Ce2Sb in I4/mmm, no. 139, (211) face | r²SCAN | work function Φ: 2.91 eV
AlZn2AgTe4 in I-42m, no. 121 | r2SCAN+rVV10 | shear modulus: 21 GPa | modulus of elasticity: 55 GPa
Ga3ZnSc3 in Cmcm, no. 63 | r²SCAN | electrical resistivity of a square nanowire 8 nm wide at 300 K (r2SCAN): 55.7 uOhm cm
V5Ga2C3 in R-3m | r²SCAN | theoretical electronic band gap: 0.00 eV